crystal, system, functional, remark, ionization energy [eV]
Bi₂SeTe₂, "nanosheet, two layers, turned 180°, Te over Te", PBE+D3(BJ), -, 5.17
BiSbSe₃, "nanosheet, two layers, turned 180°, Se over Se", PBE+D4, doubtful, 5.43
SnS₂, "nanosheet, two layers, turned 180°, S over Sn", LDA, -, 6.90
PtSSe, "nanosheet, two layers, turned 180°, Se over S", PBE+D3(BJ), doubtful, 6.25
MoS2, "sheet, two layers, parallel, S over a hollow", optB86b-vdW, doubtful, 5.50
WSeTe, nanosheet, LDA, doubtful, 5.53
ordered In₀.₅Ga₀.₅S, "nanosheet, two layers, parallel, S over a hollow", HSE06, doubtful, 6.24
Bi₂Se₂Te, "nanosheet, two layers, parallel, Se over Bi", PBE+D3(BJ), -, 5.54
HfSeTe, "nanosheet, two layers, turned 180°, Te over Hf", vdW-DF2, doubtful, 5.35
GaS, "nanosheet, two layers, turned 180°, S over S", PBE+D3(BJ), -, 6.03
InTe, nanosheet, HSE06@PBE, -, 5.81
WSTe, "sheet, two layers, turned 180°, S over a hollow", LDA, doubtful, 3.53
InS, "nanosheet, two layers, parallel, S over S", vdW-DF-cx, -, 6.08
WS₂, nanosheet, PBE+D3(BJ), -, 5.69
Bi₂Te₃, "nanosheet, two layers, turned 180°, Te over Te", HSEsol, -, 5.51
BiSbSeTe₂, "nanosheet, two layers, parallel, Te over Se", PBE+D3(BJ), doubtful, 4.87
BiSbSTe₂, "nanosheet, two layers, parallel, Te over Te", HSE06@PBE, doubtful, 5.07
ordered In₀.₅Ga₀.₅S₀.₅Te₀.₅, nanosheet, LDA, doubtful, 5.50
SnZnTe₂, nanosheet, PBEsol+D3, doubtful, 5.74
GaSe, "nanosheet, two layers, turned 180°, Se over Ga", revPBE+D3(BJ), -, 5.36
ZrS₂, "nanosheet, two layers, turned 180°, S over Zr", HSE06, -, 7.03
InSbSe₂Te, "nanosheet, two layers, turned 180°, Te over Se", r2SCAN, doubtful, 5.88
PbBr₂, "nanosheet, two layers, turned 180°, Br over Pb", HSE06@PBE, -, 7.54
PtO₂, "nanosheet, two layers, turned 180°, O over a deeper O", MS2, -, 7.26
WSSe, "nanosheet, two layers, parallel, S over W", PBE, doubtful, 4.27
SnBiSbTe₄, "nanosheet, two layers, turned 180°, Te over Te", LDA, doubtful, 5.15
ordered In₀.₅Ga₀.₅Se, "nanosheet, two layers, turned 180°, Se over Se", HSEsol, doubtful, 6.35
ordered InSe₀.₅S₀.₅, "nanosheet, two layers, parallel, Se over S", HSE06, doubtful, 6.66
BiSbSe₂Te, "nanosheet, two layers, parallel, Se over Te", PBE+D3(BJ), -, 5.29
HfSe₂, "nanosheet, two layers, parallel, Se over Se", PBE+D3(BJ), -, 5.45
CdBr2, sheet, r²SCAN+D3(BJ), -, 7.59
PtSe2, "sheet, two layers, parallel, Se over Pt", r²SCAN+rVV10, -, 5.56